Calculated properties

DFT-r2SCAN predicts that a Si dangling bond (backed by three Si, a centre of the Pb family) near the interface of Si(001) surface covered with SiO2 (0.9 Å into the Si from interface 1, total charge 0, reaction: Si• + H2 → Si-H + H) (remark: one path at one site in one model; the released atom ends up bonded, not free; the same calculation in HSE06 missed its lab check) has an activation energy of the forward reaction of 0.48 eV.